Crystal, Symmetry, System, Functional, Remark, Result
Hf4Zr2TiN7 (hafnium zirconium titanium nitride), R3m, "oxygen replacing nitrogen (O_N) (site 4 of 7), 14.3% O", WC, -, density of states within about 0.4 eV of the Fermi level 0.344 states/eV per atom
CoMnS3 (cobalt manganese sulfide), P21/m, "(100) surface plane, 11.3 Å film", DFT (PBEsol), -, calculated band gap 0.0 eV
intermetallic VWMoRu (110), F-43m, 8.7 Å film, r²SCAN+SOC, -, surface energy 2.9 J/m²
Mg3Ni4P4 (magnesium nickel phosphide), C2/m, -, DFT (r2SCAN), -, density of states within about 0.4 eV of the Fermi level 0.398 states/eV per atom
intermetallic MgLa2Sn8, Cmmm, "gallium replacing tin (Ga_Sn) (site 2 of 3), 1 in 24", hybrid DFT (HSE06), -, density of states within about 0.4 eV of the Fermi level 0.442 states/eV per atom
intermetallic Pd3Cu2In (010), Cmmm, 12.3 Å film, hybrid DFT (HSE06), doubtful: it includes the strain energy of another functional's geometry, surface energy 1.2 J/m²
intermetallic Mg5Rh6Bi, Cmmm, -, DFT (PBEsol), -, volume 15 Å³ per atom
intermetallic SrAg4In8, C2/m, "neutral hydrogen at an interstitial site (H_i), 26-atom cell", DFT (r2SCAN), -, density of states within about 0.4 eV of the Fermi level 0.299 states/eV per atom
intermetallic Ru2CoAl2, I4/mmm, -, DFT (PBEsol), -, calculated band gap 0.0 eV
W2Fe3P, P63/mmc, -, DFT (PBEsol), -, lattice constant a 4.717 Å; lattice constant c 7.272 Å
intermetallic Hf2Co2Zn, -, "(010) film, about 10 Å thick (on the ordered crystal's own axes), with Cu for the outermost Co", DFT (PBEsol), -, work function 4.3 eV
In2Sb2Se3Te3, C2/m, "sheet, 2 layers", HSE12, -, calculated smallest direct gap 1.371 eV
Ga4As3Bi, Amm2, -, DFT (r2SCAN), -, lattice constant a 4.124 Å; lattice constant b 8.271 Å; lattice constant c 11.70 Å
Ta7Ni6, R-3m, "(10-11) surface, 8.3 Å film", EAM (force field), -, surface energy 2.2 J/m²
Nb5TaAs3P3, Imm2, "neutral niobium vacancy (V_Nb) (site 2 of 5), 48-atom cell", DFT (r2SCAN), -, density of states within about 0.4 eV of the Fermi level 0.352 states/eV per atom
Mg5STe2Se2, Cm, -, GW (G0W0@r²SCAN), -, calculated band gap 3.6 eV